OH-terminated amorphous SiO₂ (4.1 OH nm⁻²), reaction MoOF4 → MoOF3* + F* at a full inhibitor layer of acetic acid (bound by AcOH + OH* → C2H3O2* + H2O; 3.4 per nm²), A = 1.45 nm² per cell by r2SCAN+rVV10 (remark: one patch of a glass that a learned potential made; the slab has a lower form) -> Mo–O distance of the forming or breaking bond in the activated complex 1.96 Å, F–Si distance of the forming or breaking bond in the activated complex 1.66 Å, Mo–F distance of the forming or breaking bond in the activated complex 2.32 Å, O–Si distance of the forming or breaking bond in the activated complex 2.17 Å
OH-terminated amorphous Al₂O₃ (7.2 OH nm⁻²), reaction [C11H19O2]* + MoO2Cl2 → Cl* + [C11H19O2]MoO2Cl* at a full inhibitor layer of 2,2,6,6-tetramethyl-3,5-heptanedione (enol) (bound by Hthd + OH* → C11H19O2* + H2O; 1.8 per nm²), less one molecule per cell,, A = 1.11 nm² per cell by r2SCAN+rVV10 (remark: one patch of a glass that a learned potential made; the slab has a lower form) -> Mo–O distance of the forming or breaking bond in the activated complex 3.48 Å, Cl–Al distance of the forming or breaking bond in the activated complex 3.48 Å, Mo–Cl distance of the forming or breaking bond in the activated complex 2.25 Å